First-principles data

Task: estimate the TM result for BaSrAu2S2Cl2 in P4mm, No. 99 (remark: doubtful).
Answer: direction-averaged hole mass mh (harmonic mean) 3.774 m_0

Task: estimate the OFR2 result for SrPtIn6 in P4/mmm, No. 123.
Answer: density of electronic states g(E) within roughly 0.2 eV on either side of the Fermi level 0.327 states/eV per atom

Q: What does PBEsol give for YRu2P2 in P4/nmm, No. 129?
A: The formation energy per atom is -1.0 eV atom⁻¹.

Q: What does mBEEF give for InNi4 in Immm, No. 71 (without spin polarization) (remark: doubtful: it includes the strain energy of another functional's geometry)?
A: The energy with respect to the ferromagnetically initialized state is 56.64 meV per Ni atom.

Task: estimate the PBEsol result for WRu2Ni in P4/mmm (remark: without LO-TO splitting).
Answer: top zone-centre optical mode 235 cm^-1

Q: What does PBEsol give for Ca4AsS2Cl in I4/mmm, No. 139 (remark: doubtful)?
A: The electron effective mass is 0.40 m_0.

Q: What does HSE06 give for BaCaZnBi2 in Cmc2_1, No. 36?
A: The calculated Eg^dir is 0.485 eV.

Q: What does PBEsol give for PbZrO3 in R-3c (+4.5% shear strain between [1-100] and [0001])?
A: The direction-averaged hole mass mh (harmonic mean) is 0.759 m_0, the median photon energy hν for optical transitions is 5.934 eV, the strain energy is 3.565 meV per atom and the shearing stress (τ) is 2.425 GPa.

Task: estimate the PBEsol result for Ir5GaAl4 in P4/mmm.
Answer: density of electronic states g(E) within roughly 0.2 eV on either side of the Fermi level 0.302 states/eV per atom

Q: What does PBEsol give for Mg2Hg4SSe5 in P3m1, No. 156?
A: The volume is 27 Å³/atom.

Q: What does SevenNet-l3i5 (machine-learned potential) give for CeCoNiP2 in P4/nmm, No. 129?
A: The compression modulus is 165 GPa.

Q: What does r2SCAN give for Li3CrH6 in C2/m, No. 12?
A: The net spin moment is 0.3 μB/atom.

Q: What does HSE06 give for Lu3PbC in Pm-3m, No. 221?
A: The density of electronic states g(E) within roughly 0.2 eV on either side of the Fermi level is 0.347 states/eV per atom.

Task: estimate the HSE06 result for CsKPdSi2 in P-6m2.
Answer: volume 42 Å³/atom

Q: What does r2SCAN give for MnGe3S2Te2 in R-3m, No. 166?
A: The volume is 22 Å³/atom.

Task: estimate the SevenNet-0 (machine-learned potential) result for FeCo2Ga3 in P4/mmm, No. 123.
Answer: elastic constant C44 86.51 GPa, Poisson's ratio from the Hill-averaged bulk and shear moduli 0.334, polycrystalline longitudinal elastic wave velocity vl 5.028 km s⁻¹, S-wave velocity of the polycrystalline material 2.510 km s⁻¹ and Debye temperature from elastic constants 364.5 K